crystal & space group & system & method & remark & result \\
\hline
Ag2InSe2S & Cc & Sn substituting for In, 1 in 6 & DFT (PBEsol) & - & substitution energy -0.01 eV \\
hexagonal Li$_{2}$Ba$_{2}$PSb & P$\bar{6}$m2 & (11$\bar{2}$0) surface, 4.7 Å thick film & HSE06 hybrid DFT & - & electron affinity (EA) 1.72 eV \\
tetragonal Cu$_{2}$InAlS$_{4}$ & I$\bar{4}$2m & (100) surface, 10.8 Å thick film & WC & doubtful: it includes the strain energy of another functional's geometry & surface energy per unit area 0.93 J m-2 \\
Fe3Al & P63/mmc & (0001) surface, 10.3 Å film & HSE06 hybrid DFT & - & density of states within about 0.2 eV of the Fermi energy 0.375 states/eV per atom; spin polarization ratio near the Fermi energy -2.80 %; maximum site-projected spin moment 3.158 μ_B \\
TaPd2 & Immm & Pb substituting for Ta, 1 in 9 & mBEEF & doubtful: it includes the strain energy of another functional's geometry & substitution energy 1.59 eV \\
CrFe5Ni6 & C2/m & (100) surface, 12.1 Å film & DFT (PBEsol) & doubtful & surface energy per unit area 2.49 J m-2 \\
orthorhombic SrFeGa$_{4}$ & Pmma & substitutional Al impurity at the Ga site ($\mathrm{Al_{Ga}}$) (4-fold site), site fraction 1/16 & DFT (PBEsol) & doubtful: a label or description may not fit the structure that was computed & net spin magnetic moment per cell 2.091 μ_B \\
hexagonal Hf$_{5}$Pt$_{3}$ & P6$_{3}$/mcm & neutral vacancy on the Hf sublattice ($\mathrm{V_{Hf}}$) (5-fold site), simulation box of 32 atoms & r2SCAN meta-GGA & - & average outward displacement of the defect's nearest neighbors 0.110 Å; max. displacement of host atoms 0.168 Å \\